First-principles data

* La6Mg22Al [Fm-3m]: r2SCAN (on a learned potential's structures, which DFT didn't relax again where its forces were small, with any size correction from that potential's own relaxations) migration barrier for interstitial H in all three directions 0.88 eV
* inverse perovskite OSnSr<sub>3</sub> (211): DFT-PBE work function 2.33 eV
* ⅔ OH + ⅓ NC on Si(111): DFT-PBEsol grafting energy -0.492 eV per site
* LiI·H<sub>2</sub>O [Amm2, #38]: DFT-r2SCAN volume 18.8 Å³ per atom
* CuInS2, doped with 10^18.6 cm⁻³ Li, grown at 950 °C with anion share 1 and copper share 1: r2SCAN log10 of the holes per cm³ 21.02, log10 of the compensating charge per cm³ 17.92, supersaturation -1.08 eV
* AuScSi [P-6m2, #187]: DFT-PBE formation energy -0.76 eV per atom
* GeMgRh<sub>2</sub> [I4/mmm, #139]: DFT-r2SCAN net magnetic moment 0.00 μB per atom
* Cs<sub>2</sub>O<sub>2</sub>Zn [P2<sub>1</sub>/c, #14]: DFT-r2SCAN volume 24.4 Å³ per atom
* YPd3Se4 [Pm-3n], (211) surface: r2SCAN+rVV10 surface energy 0.84 J/m²
* BrOTl<sub>3</sub> [P6<sub>3</sub>/mmc, #194]: DFT-HSE06 theoretical band gap 1.85 eV
* Br<sub>2</sub>NbO [C2, #5]: r2SCAN+D4 density 4.79 g/cm³, energy above competing phases -43 meV/atom
* Ruddlesden-Popper Sr2HfO4 [I4/mmm]: DFT-HSE06 bulk modulus in HSE06 132 GPa, shear modulus in HSE06 77 GPa, Young's modulus in HSE06 193 GPa